First-principles data

When a sheet of MoSeTe [P-3m1] (1 layer) is calculated with HSE06@PBE, the calculated band gap is 1.83 eV. When a neutral Au-site vacancy (6-fold site) in Au2S3I [R-3m] (24-atom cell, from the pure elements) is calculated with PBE (remark: doubtful: it includes the strain energy of another functional's geometry), the defect formation energy is 0.10 eV. We ran PBE on Te-site I (3-fold site) in a sheet of GeBi2Te4 (1 in 16) (remark: doubtful) and found that its work function is 4.03 eV. When a sheet of WSeS [P-3m1] (3 layers) is calculated with PBE+D3(BJ) (remark: doubtful), the electron affinity is 3.55 eV.